Al2SnBr6 in R3 by PET-OMAD-S+D3(BJ) (machine-learned potential) → Voigt–Reuss–Hill shear modulus 4.04 GPa, polycrystalline Young's modulus (Hill) 10.99 GPa, C11 27.57 GPa, C12 8.02 GPa, C13 5.66 GPa, C33 24.50 GPa
InZnAuSc in F4̄3m by r2SCAN+SOC (remark: doubtful) → electronic DOS in a window of about ±0.2 eV centered on the Fermi energy 0.329 states/eV per atom, average band velocity magnitude at E_F 7.631 10⁵ m/s
Pb₃NiY₅ in P6₃/mcm, cobalt-on-nickel substitution (Co_{Ni}), 1/4 substitution by r2SCAN+rVV10 → substitution energy 0.76 eV
Ru₃Ti₂Sc in P4/mmm, (110) surface plane, 8.7-Å-thick slab by r2SCAN+SOC (remark: doubtful) → electronic DOS in a window of about ±0.2 eV centered on the Fermi energy 0.723 states/eV per atom
BiSbAs₂ in Pm, silicon-on-arsenic substitution (Si_{As}) (next to 2 Bi and 4 Sb), 1/16 substitution by HSE → electronic DOS in a window of about ±0.4 eV centered on the Fermi energy 0.134 states/eV per atom
TiPt2CuAl2 in P2/m by HSEsol → electronic DOS in a window of about ±0.4 eV centered on the Fermi energy 0.308 states/eV per atom
ScIn2N3 in Immm by HSEsol → computed lowest direct band-gap energy E_dir 2.438 eV
rhombohedral barium bismuth oxide by HLE16 → computed energy separation between the highest filled and lowest empty states 0.411 eV
ZnPt₃Ti₂ in C2/m, (100) surface plane, 4.1-Å-thick slab by r²SCAN → electronic DOS in a window of about ±0.2 eV centered on the Fermi energy 0.618 states/eV per atom, electron spin polarization in an energy window around E_F 18.29 %, largest local spin magnetic moment μ_spin 0.293 μ_B
NbCaSi₂O₇ in C2, neutral oxygen-site vacancy (V_{O}) (site 2 of 4), supercell of 33 atoms by GGA-PBEsol → electronic DOS in a window of about ±0.4 eV centered on the Fermi energy 0.463 states/eV per atom
Mo₄S₅Se₂Te, antimony-on-selenium substitution (Sb_{Se}) (site 2 of 2) in a sheet, 1/8 substitution by r2SCAN+rVV10 → cell spin magnetic moment 1 μ_B, largest local spin magnetic moment μ_spin 0.210 μ_B
CoBaSi₂ in Pmmn, (100) surface plane, 5.8-Å-thick slab by r²SCAN → vacuum work function 3.06 eV
InSeS in P2₁/c, cadmium-on-indium substitution (Cd_{In}), 1/8 substitution by HSE → computed widest gap in the density of states around E_F 1.993 eV, computed energy separation between the highest filled and lowest empty states 0.000 eV
In2Ga4Te5Se in Cm by r2SCAN+D3(BJ) → hole eff. mass (directional harmonic avg.) 0.373 mₑ
Ir₂Nb₃Ti₃ in R32, neutral iridium-on-titanium antisite (Ir_{Ti}), supercell of 32 atoms by r²SCAN → mean radial displacement of the defect's first coordination shell (positive outward) -0.005 Å, maximum host-atom displacement 0.026 Å
SrRuGa in P4/nmm, (101) surface, 15.1 Å film by r²SCAN → vacuum work function 3.74 eV